DFT results

Mn2Pt3Zn (space group P-3m1) by BEEF-vdW (remark: not the ground state) => net magnetic moment μ 1.5 μ_B/atom